DFT results

We ran r2SCAN on ZrSrO2Te (space group P4mm, no. 99) and found that its computed band gap is 1.44 eV.